We ran r2SCAN meta-GGA on MgNi₃As₂ (space group C2/m, monoclinic) and found that its ρλ along the worst axis is 21.8 ×10⁻¹⁶ Ω m². We ran r2SCAN meta-GGA on CuNbO₃F (space group P1̄, triclinic) and found that its bulk modulus B0 is 94 GPa. We ran r2SCAN meta-GGA on SrRhF₅ (space group C2/c, monoclinic) and found that its average QTAIM atomic volume of Sr is 16.8 Å³, its average QTAIM atomic volume of Rh is 12.3 Å³ and its average QTAIM atomic volume of F is 16.3 Å³. When Mg₉Si₅ (space group R3̄c, rhombohedral) is calculated with r2SCAN shifted to the HSE06 gap, the n(0) is 4.83, the high-frequency dielectric constant is 23.4, the n(589 nm) is 5.75, the optical birefringence (λ → ∞) is 0.010, the Δn at 589 nm is 1.111 and the direct absorption edge (α = 1 μm⁻¹) is 1.02 eV. We ran r2SCAN meta-GGA on TiCu5Sn2 (space group P4/mmm) and found that its reflectivity at 450 nm is 58 %, its reflectivity at 550 nm is 59 %, its reflectivity at 633 nm is 58 % and its reflectivity at 650 nm is 58 %. When Ti₂FeCo₂IrAl₂ (space group P4̄m2, tetragonal) is calculated with r2SCAN meta-GGA (remark: metallic, and in good metals electrons carry most of the heat), the bulk/shear modulus ratio is 1.70, the speed of sound (longitudinal) is 6.27 km/s, the vt is 3.60 km/s, the mean sound speed is 4.00 km/s, the ΘD is 509 K and the minimum lattice contribution to the thermal conductivity is 1.4 W m⁻¹ K⁻¹. When TiRu4Sn3 (space group I4/mmm) is calculated with r2SCAN meta-GGA, the G is 92.3 GPa, the elastic modulus is 241 GPa, the Poisson's ratio ν is 0.31, the ρ is 10.6 g/cc, the K is 209 GPa and the universal anisotropy is 0.07. When BiPdS (space group P2₁3, cubic) is calculated with r2SCAN meta-GGA, the reflectivity at 450 nm is 42 %, the reflectivity at 550 nm is 47 %, the reflectivity at 633 nm is 49 % and the reflectivity at 650 nm is 50 %.